Crystal; System; Functional; Remark; Electron affinity χ [eV]
ScSbTe3; nanosheet, bilayer, 180° twist, Te on top of Sb; PBE+D3(BJ); doubtful; 3.35